Simulation summary

formula, system, method, remark, result
2-atom Sb cluster on Ru(0001) covered by a full monolayer of H in fcc hollow sites, "lowest total energy among the structures sampled, no cluster-surface reaction", GGA-PBEsol, the same calculation in r2SCAN+rVV10 missed its lab check, "average binding energy per atom of the supported cluster, free-atom reference (positive = bound) 3.70 eV"
"6-atom Sb cluster on the bare, p(2×2)-reconstructed Ge(100) surface with buckled dimers", "lowest total energy among the structures sampled, no cluster-surface reaction", HSE06+D3(BJ)//r2SCAN+rVV10, the same calculation in r2SCAN+rVV10 missed its lab check, "average binding energy per atom of the supported cluster, free-atom reference (positive = bound) 3.37 eV; energy to split into supported clusters of 4 and 2 atoms 0.06 eV"
supported Sn_4 cluster on a single layer of MoSe₂, "lowest total energy among the structures sampled, no cluster-surface reaction", GGA-PBEsol, "the same calculation in r2SCAN+rVV10 missed its lab check; a much lower form may have been missed; the program warned about an electronic state; the heaped form may be barely stable, or a saddle; the flat form isn't level", "average binding energy per atom of the supported cluster, free-atom reference (positive = bound) 2.66 eV"